Crystal & Symmetry & System & Theory & Remark & Result & measured \\
\hline
thortveitite (Sc$_2$Si$_2$O$_7$) & #12 & Pd incorporated on the Sc sublattice, 25% Pd-doped & DFT-HSE06 & - & a-axis length 6.528 Å; cell parameter along the b axis 8.468 Å; c lattice constant 4.693 Å; average of the 6 shortest interatomic distances from the doping site 2.126 Å; volume change per atom -0.239 % & - \\
hexagonal Y$_2$Ni$_{12}$P$_7$ & #174 & - & r2SCAN+rVV10 & - & near-Fermi-level density of states (DOS, window half-width ≈ 0.4 eV) 0.503 states/eV per atom & - \\
monoclinic Cd$_4$Zn$_2$Se$_5$Te & #8 & neutral Cd vacancy (site 4 of 4), 36-site supercell, all Δμ = 0 relative to the elemental phases & DFT-HSE06 & doubtful: it includes the strain energy of another functional's geometry & E$_f$ 4.10 eV & - \\
hexagonal TiW$_2$NbSe$_8$ & #187 & - & DFT-r2SCAN & - & near-Fermi-level density of states (DOS, window half-width ≈ 0.4 eV) 0.325 states/eV per atom & - \\
tetragonal LaSc$_5$Rh$_4$ & #123 & - & DFT-PBEsol & - & average volume per atom 18.5 A^3/atom & - \\
CoFe & Pm-3m & (110) surface, 4.0 Å film & TM & doubtful: it includes the strain energy of another functional's geometry & surface energy 2.95 J/m2 & - \\
chalcopyrite CdSiAs$_2$ & - & Nb incorporated on the Cd sublattice, 1-in-10 replacement & DFT-r2SCAN & doubtful & calculated maximum bandgap in the neighbourhood of the Fermi energy 0.358 eV & undoped CdSiAs2 (I-42d): band gap = 1.6 eV \\
trigonal Eu$_2$O$_2$S(10$\bar{1}$1) surface & #164 & 5.9 Å thick film & DFT-PBEsol & - & total magnetic moment per atom 2.40 μB/atom & - \\